Simulation summary

- PbMgHgF$_6$ in P$\bar{3}$1c, no. 163: DFT-r2SCAN electrons per atom (filled shells, Pb 6s) 1.9, band centre from the valence band top (filled shells, Pb 6s) -4.37 eV, electrons per atom (filled shells, Pb 6p) 0.6, band centre from the valence band top (filled shells, Pb 6p) -3.39 eV, electrons per atom (filled shells, Hg 5d) 9.9, band centre from the valence band top (filled shells, Hg 5d) -4.18 eV
- Ir$_6$Zn$_5$Ga in Immm, no. 71: DFT-r2SCAN electrons per atom (filled shells, Ir 5d) 8.4, band centre from the Fermi level (filled shells, Ir 5d) -2.34 eV, electrons per atom (filled shells, Zn 3d) 9.9, band centre from the Fermi level (filled shells, Zn 3d) -6.83 eV, electrons per atom (filled shells, Ga 4s) 1.2, band centre from the Fermi level (filled shells, Ga 4s) -7.68 eV